Computed values

Task: estimate the DFT-r2SCAN result for a •N≡Si2Ga dangling bond with an added F, near the interface of Si₃N₄ on polar-face Al₀.₂₅Ga₀.₇₅N (d = 1.4 Å into a-Si₃N₄ from the metal-polar (0001) Al₀.₂₅Ga₀.₇₅N interface (#1)) (remark: one site in one model; the carrier is trapped on other atoms nearby; the site was built around H, so may be tight; a lower structure may be missing; a nearby site is lower; a lower state of another sort isn't counted; not checked against measurements).
Answer: F binding energy at fixed charge state q = 0 (free-atom reference, positive = bound) 1.61 eV

Task: estimate the DFT-r2SCAN result for a Si DB (back bonds: 2 Si, 1 O) + F near the HfSiO₄/Si(001) interface (0.7 Å inside the Si from interface 1, where its top (001) surface meets HfSiO₄) (remark: one site in one model; the site was built around H, so may be tight; a lower structure may be missing; not checked against measurements).
Answer: F binding energy at fixed charge state q = 0 (free-atom reference, positive = bound) 6.17 eV, dissociation energy to release a free F atom with the Fermi level at the VBM of Si (positive if bound) 6.13 eV, dissociation energy to release a free F atom with the Fermi level at midgap of Si (positive if bound) 6.17 eV and fluorine binding energy referenced to the free atom for a Fermi level at the silicon conduction band edge (positive when bound) 6.17 eV